First-principles data

Formula	Symmetry	Case	Method	Remark	Formation energy at +2% (001) biaxial strain relative to the unstrained crystal, q = 0 [meV]
hexagonal La2O3	P-3m1	Hf on La's site next to Y on La's site, in its lowest form at each charge	HSE06	the supercell may bias an open shell's anisotropy; a charge isn't stable at this strain; not checked against measurements	251